First-principles data

rhombohedral nickel carbide, $\mathrm{Si_{C}}$, 1 in 8 by rev-vdW-DF2 (remark: doubtful: it includes the strain energy of another functional's geometry) => energy of substitution 0.55 eV
orthorhombic Se$_4$SnZr (Pmn2$_1$), $\mathrm{Ta_{Zr}}$, 1 in 4 by r²SCAN (remark: doubtful: it includes the strain energy of another functional's geometry) => energy of substitution 1.60 eV
trigonal C$_3$Cr$_2$Ta$_4$ (P3m1), $\mathrm{Nb_{Ta}}$ (site 4 of 4), 1 in 16 by GAM (remark: doubtful: it includes the strain energy of another functional's geometry) => energy of substitution 0.18 eV
tetragonal Be$_2$SSe$_4$Zn$_3$ (I$\bar{4}$m2), $\mathrm{Te_{S}}$, 1 in 5 by SevenNet-0 (machine-learned potential) => energy of substitution 0.95 eV
trigonal HfMoN$_6$Zr$_4$ (P3m1), $\mathrm{W_{Zr}}$ (site 1 of 4), 1 in 16 by HSE => energy of substitution 2.73 eV
tetragonal strontium titanate (I4/mcm), $\mathrm{W_{Ti}}$, 1 in 8 by AM05 (remark: doubtful: it includes the strain energy of another functional's geometry) => energy of substitution 3.47 eV
rhombohedral silver arsenate (Ag$_3$AsO$_4$) (R3c), $\mathrm{S_{O}}$ (1-fold site), 1 in 16 by GGA-PBEsol => energy of substitution 0.87 eV
orthorhombic calcium orthostannate (Ca$_2$SnO$_4$) (Pbam), $\mathrm{Te_{Ca}}$, 1 in 8 by HSE => energy of substitution 6.68 eV
trigonal Cd$_4$S$_5$SeZn$_2$ (P3m1), $\mathrm{Au_{Cd}}$ (site 1 of 4), 1 in 12 by PET-OMat-S+D3(BJ) (machine-learned potential) => energy of substitution 1.79 eV
trigonal PtSiZr (P31m), $\mathrm{Bi_{Si}}$ (next to 3 Pt and 6 Zr), 1 in 9 by GGA-PBEsol => energy of substitution 2.80 eV
Mg2Pd8Zn (Cmmm), In substituting for Mg, 1 in 6 by r2SCAN+SOC (remark: doubtful: it includes the strain energy of another functional's geometry) => energy of substitution -0.02 eV
tetragonal Au$_3$Ni (P4/mmm), $\mathrm{Ag_{Au}}$ (next to 12 Au), 1 in 24 by r²SCAN => energy of substitution -0.20 eV